Simulation summary

- H/Si(100)-(2×1) with one H at each end of every dimer, reaction Si-H* + B(OEt)3 → Si-B(OEt)2* + EtOH (ligand exchange on a hydrogen-ended surface), 1.18 nm² cell: r2SCAN+rVV10 (remark: not checked against measurements) adsorption energy prior to reaction (negative values indicate binding) -0.53 eV, overall reaction energy ΔE (isolated reactants → isolated products) 1.10 eV, energy of the separated products relative to the separated reactants for the best site identified 1.00 eV, reaction energy from isolated reactants to adsorbed products (before desorption) 0.73 eV, energy change on desorption of the product molecule (adsorbed → gas) 0.37 eV